Simulation summary

Calculations on Ni at an interstitial site in 4H-CSi in P6_3mc (net spin 1 μB at charge +1 and 0 μB at charge 0) with HISS yield a ΔQ (+1/0) of 1.26 amu^½ Å and a peak atomic displacement for the +1/0 charge-state pair of 0.12 Å.
With r²SCAN, we obtain for W at an interstitial site in α-GaN (net spin 1 μB at charge +3 and 2 μB at charge +2, in a metastable form at charge +3) a ΔQ (+3/+2) of 2.11 amu^½ Å and a peak atomic displacement for the +3/+2 charge-state pair of 0.12 Å.
Calculations on interstitial H near the interface of SiO2 on Si(001) under 1.5% biaxial tension (0.4 Å into the amorphous SiO2 from interface 1, bonded to 1 Si at charge +1, bonded to 1 H at charge -1) with HSE (remark: one site in one model; one charge is only metastable; includes a wider rearrangement of the stack; the defect moves or rebonds away from this site; not converged with the cell's size; its depth differs with its charge; this method missed its lab check; includes rebonding) yield a ΔQ (+1/-1) of 11.9 amu^½ Å.
With DD-r²SCAN, we obtain for a vacancy of Si in beta-Si3N4 in P63/m (net spin 1 μB at charge -1 and 0 μB at charge -2) a ΔQ (-1/-2) of 1.43 amu^½ Å and a peak atomic displacement for the -1/-2 charge-state pair of 0.24 Å.
Calculations on C at a substitutional site complexed with Cu at an interstitial site in diamond cubic Si (net spin 1 μB at charge 0 and 0 μB at charge -1, in a metastable form at charge 0) with r²SCAN (remark: one charge is never the lowest (negative U); the pair isn't bound at some charges) yield a ΔQ (0/-1) of 11.13 amu^½ Å and a peak atomic displacement for the 0/-1 charge-state pair of 1.21 Å.
With HISS, we obtain for Ag at an interstitial site in monoclinic HfO2 (net spin 0 μB at charge +3 and 1 μB at charge +2) a ΔQ (+3/+2) of 2.07 amu^½ Å and a peak atomic displacement for the +3/+2 charge-state pair of 0.12 Å.
With r²SCAN, we obtain for Mg on Si's site next to interstitial H in alpha-quartz SiO2 in P3221 (net spin 0 μB at charge +1 and 1 μB at charge 0, in a metastable form at charge +1) (remark: it has rearranged away from the named sites) a ΔQ (+1/0) of 11.87 amu^½ Å and a peak atomic displacement for the +1/0 charge-state pair of 1.41 Å.
With DD-r²SCAN, we obtain for Mo at the Zr position in monoclinic O2Zr in P2_1/c (net spin 1 μB at charge +1 and 2 μB at charge 0) a ΔQ (+1/0) of 1.73 amu^½ Å and a peak atomic displacement for the +1/0 charge-state pair of 0.12 Å.
Calculations on a vacancy on the O sublattice in cubic O3Y2 (net spin 0 μB at charge +2 and 1 μB at charge +1) with DD-r²SCAN yield a ΔQ (+2/+1) of 2.58 amu^½ Å and a peak atomic displacement for the +2/+1 charge-state pair of 0.15 Å.
Calculations on an O vacancy near the SiO2/4H-SiC(11-20) interface (1.7 Å into the amorphous SiO2 from interface 2, at a site bonded to 2 Si) with HSE (remark: one site in one model; the defect moves or rebonds away from this site; this method missed its lab check; includes rebonding) yield a ΔQ (+2/0) of 8.3 amu^½ Å.
With HISS, we obtain for Os on Al's site in α-Al2O3 in R-3c (net spin 3 μB at charge +2 and 2 μB at charge +1) a ΔQ (+2/+1) of 0.98 amu^½ Å and a peak atomic displacement for the +2/+1 charge-state pair of 0.09 Å.
With HISS, we obtain for O at the P position complexed with Zn at the Ga position in 3C-GaP (net spin 1 μB at charge -1 and 0 μB at charge -2) (remark: one charge is never the lowest (negative U); the pair isn't bound at some charges) a ΔQ (-1/-2) of 9.50 amu^½ Å and a peak atomic displacement for the -1/-2 charge-state pair of 0.96 Å.
With HISS, we obtain for Li at the In position in bixbyite In2O3 in Ia-3 (on the In site with 6 O neighbours at a mean 2.19 Å, net spin 1 μB at charge -1 and 0 μB at charge -2) (remark: one charge is never the lowest (negative U)) a ΔQ (-1/-2) of 3.32 amu^½ Å and a peak atomic displacement for the -1/-2 charge-state pair of 0.20 Å.
With r²SCAN, we obtain for Mn on Ga's site in beta-Ga2O3 in C2/m (on the Ga site with 6 O neighbours at a mean 2.00 Å, net spin 4 μB at charge 0 and 5 μB at charge -1) a ΔQ (0/-1) of 2.11 amu^½ Å and a peak atomic displacement for the 0/-1 charge-state pair of 0.19 Å.
With DD-r²SCAN, we obtain for Re on Ga's site in InGaZnO4 in P2/m (with its cations ordered, net spin 1 μB at charge +3 and 2 μB at charge +2) a ΔQ (+3/+2) of 2.13 amu^½ Å and a peak atomic displacement for the +3/+2 charge-state pair of 0.08 Å.
Calculations on a vacancy of B in cubic BAs in F-43m (net spin 3 μB at charge 0 and 2 μB at charge -1) with r²SCAN (remark: the spin is unsure) yield a ΔQ (0/-1) of 1.47 amu^½ Å and a peak atomic displacement for the 0/-1 charge-state pair of 0.07 Å.
Calculations on a Si vacancy close to the interface of a Si0.75Ge0.25 epilayer pseudomorphically strained to Si(001) (3.4 Å into the Si0.75Ge0.25 from interface 1, at a site bonded to 4 Si) with HSE (remark: one site in one model; a nearby site is lower; a lower state of another sort isn't counted; this method missed its lab check; includes rebonding) yield a ΔQ (0/-2) of 9.8 amu^½ Å.
Calculations on Mn at the Zn position in wurtzite OZn in P6_3mc (net spin 4 μB at charge +1 and 5 μB at charge 0) with r²SCAN yield a ΔQ (+1/0) of 2.28 amu^½ Å and a peak atomic displacement for the +1/0 charge-state pair of 0.18 Å.
Calculations on O_i near the a-HfO2/a-InGaZnO4 interface (0.5 Å into the amorphous HfO2 from interface 1, bonded to 1 Hf + 1 O + 1 Zn at charge 0, bonded to 1 Hf + 1 In + 1 Zn at charge -2) with HSE (remark: one site in one model; includes a wider rearrangement of the stack; not converged with the cell's size; its depth differs with its charge; this method missed its lab check; includes rebonding) yield a ΔQ (0/-2) of 28.9 amu^½ Å.
Calculations on Ru on Ga's site in zinc-blende GaAs in F-43m (net spin 0 μB at charge +1 and 1 μB at charge 0) with r²SCAN yield a ΔQ (+1/0) of 2.37 amu^½ Å and a peak atomic displacement for the +1/0 charge-state pair of 0.12 Å.
Calculations on H interstitial near the interface of SiO2 and Si0.75Ge0.25(001) strained to Si (8.3 Å into the Si0.75Ge0.25 from interface 1, bonded to 1 Ge + 1 Si at charge +1, bonded to 1 Si at charge -1) with HSE (remark: one site in one model; this method missed its lab check; includes rebonding) yield a ΔQ (+1/-1) of 6.6 amu^½ Å.
Calculations on an O vacancy near the a-SiO2/monolayer-MoS2 interface (2.7 Å into the amorphous SiO2 from interface 1, at a site bonded to 2 Si) with HSE06+D3(BJ) (remark: one site in one model; a metastable level; not converged with the cell's size; this method missed its lab check; includes rebonding) yield a ΔQ (+2/+1) of 19.8 amu^½ Å.
Calculations on O vacancy near the amorphous Al2O3/amorphous InGa3Zn2O8 interface (1.2 Å into the amorphous Al2O3 from interface 1, at a site bonded to 2 Al + 1 Ga) with HSE (remark: one site in one model; one charge is only metastable; a nearby site is lower; a lower state of another sort isn't counted; includes a wider rearrangement of the stack; not converged with the cell's size; a lower structure may be missing; this method missed its lab check; includes rebonding) yield a ΔQ (+2/0) of 20.2 amu^½ Å.
With HSE, we obtain for a vacancy on the O sublattice in hafnon (HfO4Si) (net spin 1 μB at charge -1 and 0 μB at charge -2) (remark: one charge is never the lowest (negative U); the spin is unsure) a ΔQ (-1/-2) of 3.32 amu^½ Å and a peak atomic displacement for the -1/-2 charge-state pair of 0.22 Å.